Calculated properties

BaC2O4·2H2O (P2_1/c, #14) by r2SCAN+rVV10 => shear modulus G 17.6 GPa, elastic modulus 46.5 GPa, lateral contraction ratio ν 0.32, density 3.17 g/cm³, inverse volume compressibility 42.7 GPa, universal anisotropic index 0.83
Mg-Au compound Mg3Au8 (C2/m, #12) by r2SCAN => shear modulus G 34.6 GPa, elastic modulus 95.0 GPa, lateral contraction ratio ν 0.37, density 14.4 g/cm³, inverse volume compressibility 123 GPa, universal anisotropic index 0.62